Calculated properties

Compound; Space group; Theory; Calculated band gap [eV]
C6H12N2O4; P-1; PBEsol+D3; 3.09